Computed values

Compound & Case & Method & Remark & Initial-state O 1s core-level binding energy shift relative to the O average in the defect-free film [eV] & O 1s binding energy shift without final-state effects, relative to the same atom in the absence of the defect [eV] \\
\hline
a-InGaZnO4 obtained at a quenching rate of 3 K ps⁻¹ & O atom (bonded to 3 In and 1 Ga; 2.95 Å from the defect) at an O vacancy with one H 3.4 Å away (charge -1; as H on metal; the missing O was bonded to 2 Ga and 2 Zn; the metals nearest to the vacant site are Zn at 1.3 Å, Zn at 1.6 Å, Ga at 2.3 Å, In at 2.8 Å and Ga at 3.2 Å) & r²SCAN & not checked against measurements; a learned potential made the glass; it may ionize in a larger cell; metals trap two of the electrons, and in HSE06 such forms are almost never as stable as charge +1; without the cell's charged background, about 0.2 eV higher per unit of positive charge; with the core hole its sign may differ & 0.46 & 0.03 \\